Computed values

tetragonal (P42/nmc) ZrO2 with Dy on 6.25% of the cation sites and compensating vacancies on 1.56% of the O sites, stress-free, one quasi-random Zr30Dy2O63 cell by r2SCAN (remark: not checked against measurements) → shortest axis of the pseudocubic unit cell 5.110 Å, middle pseudocubic lattice parameter 5.116 Å, max(a_pc, b_pc, c_pc) 5.209 Å
4H-SiC, B atom occupying a C lattice site (B_C), quasi-cubic C site, spin moment 2 μB in charge state +1 and 1 μB in charge state 0 by HISS (remark: this method missed its lab check) → (+/0) CTL above the VBM 0.25 eV, (+/0) CTL below the CBM 3.43 eV
MnP-type NiSi, interstitial H diffusion, path: the lowest for long-range travel along one line by RPBE (remark: not checked against measurements) → minimum eigenvalue of ΔP_ij = P_ij(saddle) − ⟨P_ij(ground state)⟩, averaged over orientations, P being the elastic dipole tensor (positive for expansion) -1.2 eV, intermediate principal value of the saddle-point elastic dipole tensor relative to the orientation-averaged ground state (positive = expansive) 1.0 eV, largest eigenvalue of ΔP_ij = P_ij(saddle) − ⟨P_ij(ground state)⟩ averaged over orientations (positive for lattice expansion) 5.0 eV
Si46N32C26H28 model of a-SiCN:H at 21 at% H, one CH4 molecule, transition state at the bottleneck of one cell, ring of 8 Si, 4 C and 4 N atoms, centered 1.51 Å from the nearest atom of the unperturbed glass, shortest contact H–H 1.81 Å by r2SCAN+rVV10 (remark: the glass is a bond-switching model; for the intact gas, which may also react with the glass) → sum of the net Bader charges of the molecule's atoms -0.04 e, longest intramolecular bond length 1.094 Å, largest single-atom displacement of the glass network 0.64 Å, E_strain (glass) 1.02 eV
Pb at the Σ7 symmetric tilt GB with (321) boundary plane and [-111] rotation axis in fcc Al, one solute per 1.19 nm² of boundary area by RPBE (remark: the same calculation in r2SCAN missed its lab check) → solute binding energy at the most stable site relative to a substitutional site in bulk Al, negative if bound -1.02 eV
dipolar dissociation (DD) channel e⁻ + PbF3 → F⁻ + [PbF2]⁺ + e⁻ (gas phase) by r2SCAN-D4//ωB97X-D3(BJ) (remark: not checked against measurements) → 0 K thermochemical threshold energy 9.63 eV
the reaction HCN* → CN* + H* on Ir(111) by RPBE//rev-vdW-DF2 → E_a from the adsorbed reactant 1.04 eV, transition-state energy referenced to the vapor-phase reactant 0.37 eV
reaction of Ga(CH3)3 with SiH2Cl2 to form Ga(SiHCl2)(CH3)2 and CH4 in the gas phase by PBE0-D3(BJ)//ωB97X-D3(BJ) (remark: not checked against measurements) → activation enthalpy at 298 K relative to the separated reactants on the singlet surface 112.9 kJ mol⁻¹
rutile SnO2 [P42/mnm], Mo interstitial defect (Mo_i) by DD-RSH-CAM (remark: this charge state isn't settled) → distance between Mo and its nearest neighbor O in the +3 charge state 2.01 Å, distance between Mo and its nearest neighbor O in the +2 charge state 2.00 Å
orthorhombic Zn5Sr [Pnma], r2SCAN-relaxed structure, b < c < a by LAK → Sharvin conductance per unit area through the (111) plane 0.378 ×10¹⁵ S/m²
low-density amorphous structure of InGaZnO4 at 5.24 grams per cubic centimetre, Zn atom (neighbours O at 1.89, 1.95, 1.97 and 2.03 Å; nearest metal Ga at 2.88 Å; 3.46 Å from the defect) at an O vacancy (charge +2; the missing O was bonded to 2 Ga and 1 Zn; nearest metals Ga at 2.2 Å, Zn at 2.3 Å, Ga at 2.6 Å, Zn at 3.0 Å and Ga at 3.3 Å) by LAK on r2SCAN geometries (remark: such values missed their lab check; a learned potential made the glass; the structure isn't a minimum in HSE06; includes a lasting rearrangement of the glass) → ⁶⁷Zn quadrupole coupling constant (C_Q) 20.8 MHz, EFG tensor asymmetry 0.76
Cu-substituted Mo3Si(110) (Si-terminated, one Si → Cu, site depth 3.2 Å) by rev-vdW-DF2 (remark: this method missed its lab check on pure metals) → energy to replace one silicon atom with copper using the elemental solids as reservoirs 1.38 eV